We ran r2SCAN+U on monoclinic Na2FeVO4 (P2/m) and found that its density ρ is 4.28 g/cm3 and its E_compound − E_competing phases is 23 meV per atom.
When cubic BeAlB (F-43m) is calculated with r2SCAN+rVV10, the density ρ is 2.57 g/cm3, the E_compound − E_competing phases is -31 meV per atom and the cohesive energy per atom is 4.73 eV atom⁻¹.